Computed values

* the gas-phase reaction Si(vinyl)(NMe2)3 → SiH(NMe2)3 + C2H2: ωB97M-V//PBE0-D3(BJ) (remark: not checked against measurements) ΔH$_{rxn}$ at 298 K 185.7 kJ/mol, ΔG$_{r}$ at 298 K and 1 bar 143 kJ/mol, ΔG$_{r}$ at 500 K and 1 bar 112 kJ/mol, ΔG$_{r}$ at 700 K and 1 bar 82 kJ/mol